Calculated properties

Within r2SCAN+rVV10//rev-vdW-DF2, the reaction IrCp(CO)* → Ir(CO)* + (Cp)* on Ir(100) (remark: this method puts whole depositions too far uphill; an adsorbate's ring lies on the surface, and has nearly left its metal) is found to have a reaction energy (each species adsorbed separately) of -0.45 eV.
Within RPBE//rev-vdW-DF2, the reaction Ti(N(CH3)2)2Cl2* → Ti(N(CH3)2)Cl2* + N(CH3)2* on Si-terminated C49-TiSi2(021) (axes a < c < b) (remark: this method puts whole depositions too far uphill) is found to have a reaction energy (each species adsorbed separately) of -0.53 eV.
Within optB88-vdW//rev-vdW-DF2, the reaction CCF2* → CF2* + C* on Rh(100) (remark: not checked against measurements) is found to have a reaction energy (each species adsorbed separately) of -0.56 eV.
The etch step (*Ge)(*Si)GeCl2 + H(g) → (*Si)GeHCl2 + *Ge• (H• breaking the Ge-Ge back bond; once the site has reacted with 1 Cl2) on Si₀.₅Ge₀.₅(100)-(2×1):Cl (one Cl per dimer atom) (at a site with one Ge that starts bonded to Cl at 2.18, Cl at 2.27, Si at 2.44 and Ge at 2.52 Å, whose 2.52 Å bond breaks, 1.22 nm² cell) was studied in HSE06-D3(BJ)//r2SCAN+rVV10 (remark: not checked against measurements; includes the strain of a crowded layer; one random arrangement of the alloy; other bonds change too), where its reaction energy (from the separated reactants to the product) equals -1.76 eV.
scission of surface-bound CH₃OH into surface-bound CH₃ and OH on Ru(0001) predosed with F to 11.8 atoms/nm² (1.02 nm² cell) was studied in optB88-vdW//rev-vdW-DF2 (remark: not checked against measurements), where its reaction energy (each species adsorbed separately) equals 1.26 eV.
The reaction Si2H6 → SiH3* + SiH3* (dissociative adsorption) on Pt(111) clean surface (1.07 nm² cell) was studied in RPBE//r2SCAN+rVV10 (remark: not checked against measurements; its electronic state is in doubt; other bonds change too), where its reaction energy (from the separated reactants to the product) equals -3.18 eV.
Within r2SCAN+rVV10, the reaction Si-H + H2S → Si-SH + H2 of one molecule with one Si-H bond in a-Si:H with 10 at.% H (H₁₂Si₁₀₈ model) (mean over 3 typical bonds) (remark: this method missed its lab check on reaction energies; a learned potential made the glass; some cells of the glass have a lower form) is found to have a reaction energy (from the free gas and the empty glass, with the by-product removed to the gas, negative if favourable) of -0.12 eV.
The etch step F(g) → F (on the site's own Ge), with none of the surface's bonds parted (the first reaction of F• near the Ge-Ge back bond of (*Ge)2GeF2; once the site has reacted with 1 F2) on Ge(111) capped by a monolayer of F, one on each topmost Ge (1.25 nm² cell) was studied in HSE06-D3(BJ)//r2SCAN+rVV10 (remark: not checked against measurements; an adsorbed atom starts beneath the surface; its electronic state is in doubt), where its reaction energy (from the separated reactants to the product) equals -2.63 eV.
the reaction Si2H6* → 2 SiH3* on Co/Si-terminated CoSi(100) precovered with 2.6 acac per nm² (1.56 nm² cell, acac: acetylacetonate) was studied in RPBE//rev-vdW-DF2 (remark: not checked against measurements; the surface itself rearranges; the layer rearranges into a higher form than its reference, and a lower one may exist; it may split as it lands), where its reaction energy (each species adsorbed separately) equals 0.10 eV.
Within ωB97M-V//r2SCAN+rVV10, the ligand transfer F* + Hacac → acac* + HF, which hands acac to a top Al atom (originally bonded to 3 N and 3 F) on AlN (0001) slab carrying 0.75 F per top Al (1.33 nm² cell) (remark: not checked against measurements; other bonds change too; the polar slab has an unscreened field; the product has a lower form) is found to have a reaction energy (from the separated reactants to the separated products) of -1.92 eV and a desorption energy of the gaseous product of 1.68 eV.
Within r2SCAN+rVV10//rev-vdW-DF2, Ni(tmeda)Cl₂* + Al(C₂H₅)₃* → Ni(tmeda)Cl* + Al(C₂H₅)₃Cl* on NiAl(100) (Al-terminated) (tmeda: tetramethylethylenediamine) (remark: this method puts whole depositions too far uphill) is found to have a reaction energy (each species adsorbed separately) of -0.13 eV.
The ligand transfer O* + MoF6 → O-MoF5* + F*, which hands F to a top Ti atom (originally bonded to 5 O) on TiO₂ (rutile, P4₂/mnm, clean (110) surface) (1.15 nm² cell) was studied in rev-vdW-DF2//r2SCAN+rVV10 (remark: not checked against measurements; sensitive to the slab's thickness), where its reaction energy (from the separated reactants to the product) equals -1.51 eV and its reaction energy (from the separated reactants to the product, at the best site found) equals -1.76 eV.